Simulation summary

With MACE-MPA-0 (machine-learned potential), we obtain for bilayer calcium ruthenate (Ca₃Ru₂O₇) in I4/mmm, no. 139 a formation energy per atom of -2.05 eV/atom.
With MACE-MPA-0 (machine-learned potential), we obtain for ordered Sn₀.₆Si₀.₄ in R3m, no. 160 a formation energy per atom of 0.14 eV/atom.
Calculations on SnGeSb₄Se₈ in Cm, no. 8 with PET-MAD-S 1.6 (machine-learned potential) yield a formation energy per atom of -0.21 eV/atom.
With r2SCAN+rVV10, we obtain for A15 Ta₃Ge in Pm3̄n, no. 223 (remark: doubtful: it includes the strain energy of another functional's geometry) a formation energy per atom of -0.19 eV/atom.
With WC, we obtain for lanthanum lutetium oxide (LaLuO₃) in P3m1, no. 156 (remark: doubtful: it includes the strain energy of another functional's geometry) a formation energy per atom of -3.53 eV/atom.
Calculations on ordered ReS₁.₅Se₀.₅ in P3m1, no. 156 with SCAN (remark: doubtful: it includes the strain energy of another functional's geometry) yield a formation energy per atom of -0.19 eV/atom.
Calculations on MoWS₂Se₂ in P6̄m2, no. 187 with DFT (PBE) (remark: doubtful: it includes the strain energy of another functional's geometry) yield a formation energy per atom of -0.71 eV/atom.
With DFT (PBE), we obtain for MnDyC₄ in Pbam, no. 55 a formation energy per atom of 0.48 eV/atom.
Calculations on ordered LiCl₀.₅I₀.₅ in Amm2, no. 38 with revPBE (remark: doubtful: it includes the strain energy of another functional's geometry) yield a formation energy per atom of -1.41 eV/atom.
With r2SCAN+D3(BJ), we obtain for WNbSe₄ in P3̄m1, no. 164 a formation energy per atom of -0.78 eV/atom.
Calculations on PdCo₃ in P6̄m2, no. 187 with revPBE (remark: doubtful: it includes the strain energy of another functional's geometry) yield a formation energy per atom of 0.11 eV/atom.
With PET-MAD-S 1.6+D3(BJ) (machine-learned potential), we obtain for HgInGaTe4 in Aem2 a formation energy per atom of -0.38 eV/atom.